{"compound": "Nb", "space_group": "Im-3m", "system": "Co on Nb's site", "method": "PBEsol", "remark": "it's magnetic in only some functionals", "local magnetic moment of the Co defect atom, positive when parallel to the cell's total moment [μ_B]": 0.00}
{"compound": "Si2 Ta1", "space_group": "P6₂22, #180", "system": "Co atom occupying a Si lattice site (Co_Si)", "method": "PBEsol", "remark": "it's magnetic in only some functionals", "local magnetic moment of the Co defect atom, positive when parallel to the cell's total moment [μ_B]": 0.00}